At the GGA-PBEsol level, MgO2 in Pa-3 (temperature: 300) shows a κ_lat,c (300 K, BTE, PBEsol) of 35.27 W/(m K).
According to the bands' velocities (r²SCAN, with PBEsol's spin-orbit correction), In4As3Te in I-42m has a r2SCAN plasma frequency of 3.51 eV.